monoclinic hafnium oxide, F–Ba complex (F(i)–Ba(Hf)), charge -3, on the O site with 3 Hf at 2.04 to 2.14 Å, atom: F with 3 Hf at 2.19 to 2.59 Å, 7 O at 2.32 to 2.81 Å and 1 Ba at 2.54 Å, part of the defect by PBEsol ΔSCF on r²SCAN geometries (remark: such values missed their lab check, which had only other elements) -> F 1s core-level shift with respect to F_O in the +1 charge state -2.14 eV